Q: What does r2SCAN give for Li8PbO6 (space group R-3)?
A: The Vzz(Pb) is -4.49 ×10²¹ V/m², the η of the EFG at Pb is 0.00, the Vzz(O) is 6.51 ×10²¹ V/m², the η of the EFG at O is 0.12, the size of the O NMR quadrupolar coupling CQ is 4.03 MHz and the highest-frequency O NQR line is 1.21 MHz.

Q: What does r2SCAN give for BaCuP (space group P63/mmc)?
A: The optical reflectivity R at 450 nm is 36 %, the optical reflectivity R at 550 nm is 41 %, the optical reflectivity R at 633 nm is 44 % and the optical reflectivity R at 650 nm is 44 %.

Task: estimate the r2SCAN result for VCrMnGa (space group F-43m, no. 216).
Answer: DOS(EF) 0.15 per eV per atom

Q: What does r2SCAN give for La₃ON₂ (space group Immm, no. 71) (remark: metallic, and in good metals electrons carry most of the heat)?
A: The B/G is 1.89, the longitudinal sound velocity is 5.65 km/s, the transverse acoustic velocity is 3.15 km/s, the Debye velocity is 3.50 km/s, the characteristic Debye temperature Θ is 398 K and the lower limit of lattice thermal conductivity is 0.97 W/m·K.

Q: What does r2SCAN+rVV10 give for C18H14AuCl2PS (space group P-1)?
A: The effective mass of electrons at an angle of 15° to [10−1] is 8.6 m₀, the electron effective mass at 9° from the b axis is 19 m₀ and the effective electron mass at 20° to the a* axis is 43 m₀.

Q: What does r2SCAN give for CaRu₂Ga₂B (space group P4/mmm, no. 123)?
A: The CIELAB lightness is 70, the CIE 1976 a* coordinate is -1, the b* coordinate in CIELAB colour space is 2 and the chroma (C*ab) is 2.

Q: What does r2SCAN give for LuNi4As2 (space group P42/mnm)?
A: The modulus of elasticity in shear is 68.0 GPa, the Young's modulus E is 179 GPa, the Poisson's ratio is 0.32, the mass per unit volume is 9.81 g/cm3, the bulk modulus under hydrostatic loading is 165 GPa and the universal elastic anisotropy (AU) is 0.21.

Task: estimate the r2SCAN result for ordered Mg₀.₇₅Hg₀.₂₅S (space group Pmn2₁, no. 31).
Answer: B/G 3.10, longitudinal sound velocity 4.88 km/s, transverse acoustic velocity 2.32 km/s, Debye velocity 2.61 km/s, characteristic Debye temperature Θ 271 K and lower limit of lattice thermal conductivity 0.65 W/m·K

Q: What does r2SCAN give for RbCoNpN3 (space group P-1)?
A: The number of 4p electrons per rubidium atom in filled states is 6.0, the Rb 4p-band center vs. VBM (occupied states) is -12.28 eV, the number of 3d electrons per cobalt atom in filled states is 7.4, the Co 3d-band center vs. VBM (occupied states) is -2.86 eV, the number of 6d electrons per neptunium atom in filled states is 1.8 and the Np 6d-band center vs. VBM (occupied states) is -4.04 eV.

Task: estimate the r2SCAN result for Mg3Ir2Ag (space group P4/mmm).
Answer: heat of formation -0.31 eV per atom

Task: estimate the r2SCAN+rVV10 result for Tl₂ZnSnS₄ (space group I-42m, no. 121).
Answer: heat of formation -0.60 eV per atom

Q: What does r2SCAN+rVV10 give for LiBr·H2O (space group Pmma)?
A: The effective hole mass for density of states calculations is 3.5 m₀, the VB effective density of states at 300 K is 1.6e+20 per cm³ and the ΔE(VB1–VB2) is 0.00 eV.